{"formula": "Al(OH)2(H2O)-OAl(OH)2(H2O)(aq)", "case": "before any attack on the bond shown by the dash", "xc": "ωB97M-V/SMD//B3LYP-D4", "Al-O Wiberg bond order (bond to the leaving group)": 0.41, "intrinsic atomic orbital charge on the central Al [e]": 1.58, "intrinsic atomic orbital charge on the leaving O [e]": -0.90, "HOMO energy [eV]": -10.886, "LUMO energy (may be a diffuse state) [eV]": 0.419}
{"formula": "the second transition state in the aqueous cleavage of the Al-O bond of AlF2(H2O)-OAl(OH)2(H2O) (a cluster model of Al2O3) by H2O2 (keeping its O-O bond)", "case": "3 further explicit waters, etchant at 1 mol/L, a path on which the metal first binds the new group; at this point: 2 H transfers", "xc": "ωB97M-V/SMD//B3LYP-D4", "Al-O Wiberg bond order (bond to the leaving group)": 0.38}